First-principles data

When magnesium at the coincidence-lattice interface between the (110) face of Mo and the (001) face of TiN (interfacial solute density of one atom per 0.84 nm², 12:10 surface cells in coincidence at 26.2°, TiN side strained by -1.9% and -4.1%) is calculated with RPBE (remark: not checked against measurements; an idealized interface, with no sites tried inside the TiN), the ΔE_seg for the most stable segregation site, bulk Mo substitutional reference (negative = attractive) is -0.69 eV.
When As at the Σ17 (530)[001] symmetric tilt grain boundary in bcc Mo (one solute atom per 0.87 nm²) is calculated with r²SCAN (remark: this method missed its lab check), the ΔE_seg for the most stable segregation site, bulk Mo substitutional reference (negative = attractive) is -1.03 eV.